crystal; space group; method; remark; result
AlGa₄N₃O₃; Pmm2; MS0; doubtful; hole eff. mass (directional harmonic avg.) 2.167 m₀
SnCd₄S₂Te₃; R3m; PBEsol; doubtful: the gap is so narrow that the bands may be inverted; hole eff. mass (directional harmonic avg.) 0.227 m₀
Pb₄Cd₂SeTe₅; P3m1; TASK; -; hole eff. mass (directional harmonic avg.) 0.346 m₀
K2CsNbO4; I-4; MVS; doubtful; hole eff. mass (directional harmonic avg.) 4.165 m₀
Cs₂SrGe₂Se₂S₂; C2/m; r2SCAN; -; hole eff. mass (directional harmonic avg.) 0.638 m₀
K₃Ag₃AsP; R3m; LDA; -; hole eff. mass (directional harmonic avg.) 0.407 m₀
Fr₂LuInI₆; Fm-3m; SOGGA11; -; "hole eff. mass (directional harmonic avg.) 2.851 m₀; elastic stiffness constant C11 0.17 GPa; elastic stiffness constant C12 7.62 GPa; elastic stiffness constant C44 3.98 GPa"
NaBrCl₂; R-3m; WC; -; hole eff. mass (directional harmonic avg.) 1.552 m₀
BiInSb₂Se₆; R3m; r2SCAN+D4; -; hole eff. mass (directional harmonic avg.) 0.591 m₀
ScCd₂BiO₆; R3; LDA; -; hole eff. mass (directional harmonic avg.) 2.599 m₀
K2AsF5; I4mm; SCAN+rVV10; doubtful; hole eff. mass (directional harmonic avg.) 5.504 m₀
C2ZnN2S2; P21/c; HSE06+D3(BJ); doubtful; hole eff. mass (directional harmonic avg.) 2.567 m₀
La2Bi2O4SeS; Pm; r2SCAN+D4; doubtful; hole eff. mass (directional harmonic avg.) 1.483 m₀
KTlGe2Br6; R3; AM05; -; hole eff. mass (directional harmonic avg.) 0.614 m₀
In₂PSb; I-42d; r2SCAN+rVV10; -; hole eff. mass (directional harmonic avg.) 0.078 m₀
Ba₂TiPtO₆; Fm-3m; PBEsol; doubtful; hole eff. mass (directional harmonic avg.) 1.936 m₀
NaHSe; P21/m; EV93; doubtful; hole eff. mass (directional harmonic avg.) 0.825 m₀
ZnAlSiN₃; P2₁; PBEsol; -; "hole eff. mass (directional harmonic avg.) 1.162 m₀; modulus of rigidity (Hill average) 116.8 GPa; Young's modulus E in the Hill approximation 294.3 GPa; ν (Hill average) 0.260; polycrystalline longitudinal sound velocity 9.101 km/s"
CsNa₂SbSe₂S₂; Fmm2; r2SCAN+SOC; -; "hole eff. mass (directional harmonic avg.) 1.691 m₀; mixing enthalpy with respect to I-42m CsNa₂SbSe₄ and I-42m CsNa₂SbS₄ 0.242 meV per atom"
Rb₂SnCl₆; P-3m1; r2SCAN-L; doubtful; hole eff. mass (directional harmonic avg.) 1.702 m₀
Mg₂AlNbO₆; R3; r2SCAN; -; "hole eff. mass (directional harmonic avg.) 1.657 m₀; modulus of rigidity (Hill average) 106.8 GPa; Young's modulus E in the Hill approximation 270.8 GPa; elastic stiffness constant C11 357.1 GPa; elastic stiffness constant C12 134.9 GPa"
Li₂AcBSe₃S; Cm; r2SCAN; -; "hole eff. mass (directional harmonic avg.) 0.664 m₀; maximum zone-centre phonon frequency ω_max of the modelled cell 625.6 cm-1; mixing enthalpy with respect to I-42m Li₂AcBS₄ and I-42m Li₂AcBSe₄ 3.354 meV per atom"
Cd2Zn2SeTe3; Pmm2; TASK; -; hole eff. mass (directional harmonic avg.) 0.292 m₀
AgScSO₅; C2/c; r2SCAN; -; hole eff. mass (directional harmonic avg.) 3.054 m₀